Calculated properties

| Compound | Space group | Functional | Energy of formation [eV/atom] |
|---|---|---|---|
| Ga2AlAsSb2 | P3m1 | MACE-MPA-0 (machine-learned potential) | -0.23 |